Computed values

Crystal  Space group  Case  Method  Remark  Result
WC-type tantalum nitride  -  Rh_Ta  DFT-r2SCAN  a doubtful electronic state; not checked against measurements  trace of the relaxation volume tensor 0.5 Å³; biaxial strain coefficient of the formation energy, (001) plane, tensile strain positive -40 meV/%; slope of defect formation energy vs. axial tensile strain, uniaxial stress in the [100] direction -14 meV/%
zinc oxide  -  As_O, most stable geometry for each charge state  DFT-HSE06  not checked against measurements  charge-state +1 relaxation volume, Fermi level pinned to the valence band edge 17.9 Å³; relaxation volume in charge state +1 with the Fermi level at the conduction band minimum 20.5 Å³; formation energy shift per percent of tensile biaxial (001) strain, q = +1, at EF = EV -215 meV/%; dE_f/dε for uniaxial stress ∥ [100] (ε > 0 in tension, q = +1, EF = E_VBM, min. over orientations) -84 meV/%; maximum strain derivative of the defect formation energy over orientations, uniaxial tension along [100], charge state +1, Fermi level at the VBM -49 meV/%
theta-Al2O3  C2/m  F on O's site next to N on O's site, in its lowest form at each charge  DD-r²SCAN  not checked against measurements  charge-state -2 relaxation volume, Fermi level pinned to the valence band edge 9.4 Å³; relaxation volume in charge state -2 with the Fermi level at the conduction band minimum -5.0 Å³; formation energy shift per percent of tensile biaxial (001) strain, q = -2, at EF = EV -217 meV/%; dE^f/dε under [100] uniaxial tension, charge state -2, EF = EV -66 meV/%
CoSi2  Fm-3m  interstitial Mg  DFT-r2SCAN  -  point-defect relaxation volume from a 192-site supercell calculation 12.0 Å³; separation between the defect atom and its nearest Si neighbour 2.47 Å; Bader net charge of the magnesium atom forming the defect 1.63 e